{"compound": "orthorhombic MoCo₅PtAl", "space_group": "Amm2", "method": "PBEsol+DMFT", "largest screened d-shell local moment in the paramagnetic phase [μB]": 0.381, "max. d-shell μ_inst [μB]": 1.779}